Within DFT-LDA, UPt5Al2 in I4/mmm is found to have a DOS near EF (about ±0.2 eV) of 1.165 states/eV per atom, a spin polarization P close to the Fermi level of 74.41 % and a maximum local spin moment of 1.652 μB.
Within r2SCANh, Ta3NbO6 in P-1 is found to have a computed E_gap of 0.95 eV.
Within DFT (PBEsol), Rb3K2LiSb2 in R-3m is found to have a formation energy of -0.43 eV/atom.
Within DFT-LDA, Cs2K2Mg4Sb3As in I4mm is found to have a computed E_gap of 1.02 eV.
YCuPb in P6_3/mmc was studied in HSE06 hybrid DFT, where its computed E_gap equals 0.00 eV.
Within DFT (PBEsol), Hg3Mn4S3Te4 in R3m is found to have a cell volume per atom of 27.8 Å³/atom.
Within PET-OMAD-S (machine-learned potential), ZrPdGe in P63mc is found to have a bulk modulus K of 139 GPa.
Ga4AlSb5 in Cm (+0.8% biaxial strain in the (11-20) plane) was studied in DFT (PBEsol), where its cell volume per atom equals 29.0 Å³/atom.
Within r2SCAN meta-GGA, RhRu6Pt in P-6m2 (on the lattice of RhCo6Pt) is found to have a mean nearest-neighbour (NN) spacing of 2.529 angstrom and a ⟨dNN⟩ (Ru site, 12-fold coordination) of 2.557 angstrom.
Within r2SCAN meta-GGA, UCoGa5 in P4/mmm (+1.5% biaxial strain in the (001) plane) is found to have a DOS near EF (about ±0.2 eV) of 0.465 states/eV per atom, an energy difference ΔE with respect to the unstrained lattice of 5.065 meV per atom and an average in-plane stress (tensile positive) of 3.123 GPa.
Ba3Pd2Zn2 in Immm was studied in r2SCAN meta-GGA, where its DOS near EF (about ±0.2 eV) equals 0.587 states/eV per atom.
Within optB88-vdW, FeTi2S4 in Fd-3m (at 2 GPa) is found to have a cell volume per atom of 17.8 Å³/atom.